At the LDA level, trigonal GeSb4Te4 (No. 164) shows an atomic volume of 30 Å3/atom.